Calculated properties

According to DFT (LDA), monoclinic Ga₃In₂AlN₆ (space group C2/m) has a hole mass (harmonic mean over directions) of 0.592 m_e.

According to DFT (LDA), a trigonal Ga₂NAs(11-20) slab (space group P3m1) (9.0 Å film) has a theoretical smallest direct gap of 0.197 eV.

According to r2SCAN+rVV10, an orthorhombic ordered PdSn₀.₅Ge₀.₅(100) slab (space group Pmn2₁) (5.4 Å film) (remark: doubtful: it includes the strain energy of another functional's geometry) has a surface energy of 1.36 J/m2.

According to MS2, a neutral V_P center (next to 2 B) in tetragonal B₃AlP₄ (space group P-4m2) (32-atom cell, from the pure elements) (remark: doubtful: it includes the strain energy of another functional's geometry) has a defect formation energy of 3.09 eV.

At the DFT (LDA) level, As substituting for S in zinc-blende ZnS (space group F-43m) (1 in 16) (remark: doubtful) shows a substitution energy of 2.86 eV.

At the DFT (PBEsol) level, a Bi_Ge center (3-fold site) in rhombohedral GeSiCSn (space group R3m) (1 in 8) (remark: doubtful: it includes the strain energy of another functional's geometry) shows a substitution energy of 1.49 eV.

At the SevenNet-0+D3(BJ) (machine-learned potential) level, a 2D sheet of monoclinic SnZrSSe₃ (space group Cm) (1 layer) shows a cleavage energy of 0.33 J/m2.

At the DFT (PBE) level, a Se_As center (site 3 of 4) in orthorhombic Al₅GaAs₆ (space group Pmm2) (8.33% Se) shows a lattice constant a of 4.062 Å, a lattice constant b of 12.32 Å, a lattice constant c of 5.728 Å, a mean distance from the doped site to its 4 nearest neighbours of 2.580 Å and a change in volume per atom of 1.281 %.

According to rev-vdW-DF2, a neutral Pt_Se center (site 8 of 8) in triclinic ordered PtS₀.₄Se₁.₆ (space group P1) (30-atom cell, from the pure elements) (remark: doubtful: it includes the strain energy of another functional's geometry) has a defect formation energy of 1.37 eV.

At the HSEsol level, a tetragonal CdSiBi₂(110) slab (space group I-42d) (11.5 Å film) shows an ionization energy of 4.60 eV.

According to HSE06@PBE, the (100) surface of α-CdSO4 (space group Pmn21) (6.6 Å film) has an electron affinity of 4.33 eV.

According to DFT (PBEsol), a 2D sheet of Al₂CuS₄ (remark: doubtful) has a work function of 6.73 eV.